Crystal & Symmetry & System & Functional & Result \\
\hline
Mg3Cd2HgSe6 & P3m1 & at 8 GPa & DFT-PBEsol & calculated energy gap 1.0 eV \\
GaHf$_{4}$GeB$_{2}$ & P$\bar{6}$m2 & on the lattice of Hf4GaGeC2 & DFT-r2SCAN & average DOS within approximately ±0.2 eV of the Fermi level 0.444 states/eV per atom; modulus of rigidity (Hill average) 93.14 GPa; Hill Young's modulus E$_{H}$ 235.6 GPa; C$_{11}$ 281.3 GPa; C$_{12}$ 110.3 GPa; C$_{13}$ 113.5 GPa \\
Pd-Fe-Co compound Pd$_{3}$Fe$_{2}$Co & Cm & - & DFT-r2SCAN & average DOS within approximately ±0.2 eV of the Fermi level 0.670 states/eV per atom; spin polarization near the Fermi level -61.40 %; maximum spin magnetic moment on a single atom 3.143 μ_B \\
HgCoS$_{2}$ (mercury cobalt sulfide) & P6$_{3}$/mmc & - & PBEsol+DMFT & maximum dynamically screened moment of a d shell in the paramagnetic state 0.146 μ_B; highest instantaneous on-site magnetic moment of the d electrons 1.353 μ_B; quasiparticle mass renormalization 1.176 \\